DFT-r2SCAN run on Pt₂PdRuLa₆ [R3] finished: bare intraband plasma frequency ħω_p = 2.08 eV, lowest unscreened intraband plasma energy over electric-field directions = 2.00 eV, lowest-energy plasmon = 10.47 eV, −ε1/ε2 at 633 nm = 0.03, opaque-surface solar absorptance α_sol = 45 %, light transmittance τv of a 10 nm layer = 29 %